First-principles data

crystal, symmetry, functional, result
Au2Zn3Ga, Pmc21, r2SCAN, mean net atomic charge of Au from Bader analysis -0.91 e; mean net atomic charge of Zn from Bader analysis 0.43 e; mean net atomic charge of Ga from Bader analysis 0.52 e
ScMgPt2Ga4, Amm2, r2SCAN, mean net atomic charge of Sc from Bader analysis 1.62 e; mean net atomic charge of Mg from Bader analysis 1.62 e; mean net atomic charge of Pt from Bader analysis -1.83 e; mean net atomic charge of Ga from Bader analysis 0.10 e
FrGeF5, Imma, r2SCAN, mean net atomic charge of Fr from Bader analysis 0.97 e; mean net atomic charge of Ge from Bader analysis 2.80 e; mean net atomic charge of F from Bader analysis -0.75 e
YZnSi, P-6m2, r2SCAN, mean net atomic charge of Y from Bader analysis 1.68 e; mean net atomic charge of Zn from Bader analysis -0.61 e; mean net atomic charge of Si from Bader analysis -1.08 e
Pu2NCl3, Iba2, r²SCAN+U, mean net atomic charge of Pu from Bader analysis 1.96 e; mean net atomic charge of N from Bader analysis -1.65 e; mean net atomic charge of Cl from Bader analysis -0.76 e
TaZn3Ga3, R-3m, r2SCAN, mean net atomic charge of Ta from Bader analysis 0.74 e; mean net atomic charge of Zn from Bader analysis -0.07 e; mean net atomic charge of Ga from Bader analysis -0.18 e
C11H22N2S4, P21, r²SCAN+rVV10, mean net atomic charge of C from Bader analysis 0.12 e; mean net atomic charge of H from Bader analysis 0.04 e; mean net atomic charge of N from Bader analysis -1.25 e; mean net atomic charge of S from Bader analysis 0.07 e
BaRu2Ge2B, P4/mmm, r2SCAN, mean net atomic charge of Ba from Bader analysis 1.28 e; mean net atomic charge of Ru from Bader analysis -0.33 e; mean net atomic charge of Ge from Bader analysis -0.21 e; mean net atomic charge of B from Bader analysis -0.20 e
Mg4Ag2Zn2Ga, P-1, r2SCAN, mean net atomic charge of Mg from Bader analysis 1.49 e; mean net atomic charge of Ag from Bader analysis -1.20 e; mean net atomic charge of Zn from Bader analysis -1.25 e; mean net atomic charge of Ga from Bader analysis -1.08 e
Y3Pt3Zn, Cmcm, r2SCAN, mean net atomic charge of Y from Bader analysis 1.73 e; mean net atomic charge of Pt from Bader analysis -1.77 e; mean net atomic charge of Zn from Bader analysis 0.11 e
Tl2PbNpF8, I-4m2, r²SCAN+U, mean net atomic charge of Tl from Bader analysis 0.90 e; mean net atomic charge of Pb from Bader analysis 1.64 e; mean net atomic charge of Np from Bader analysis 2.83 e; mean net atomic charge of F from Bader analysis -0.78 e
GeNb2Te4, P21/c, r²SCAN+rVV10, mean net atomic charge of Ge from Bader analysis -0.20 e; mean net atomic charge of Nb from Bader analysis 1.11 e; mean net atomic charge of Te from Bader analysis -0.51 e
L12 Ni3Ge, -, r2SCAN, mean net atomic charge of Ni from Bader analysis -0.08 e; mean net atomic charge of Ge from Bader analysis 0.23 e
AgCuPSe4, I-4, r²SCAN+rVV10, mean net atomic charge of Ag from Bader analysis 0.37 e; mean net atomic charge of Cu from Bader analysis 0.48 e; mean net atomic charge of P from Bader analysis 0.51 e; mean net atomic charge of Se from Bader analysis -0.34 e
ZrCu2Zn, Fm-3m, r2SCAN, mean net atomic charge of Zr from Bader analysis 1.51 e; mean net atomic charge of Cu from Bader analysis -0.69 e; mean net atomic charge of Zn from Bader analysis -0.13 e
C5H6Cl3GeN, P21/c, r²SCAN+rVV10, mean net atomic charge of N from Bader analysis -1.35 e; mean net atomic charge of H from Bader analysis 0.19 e; mean net atomic charge of Ge from Bader analysis 1.11 e; mean net atomic charge of C from Bader analysis 0.21 e; mean net atomic charge of Cl from Bader analysis -0.65 e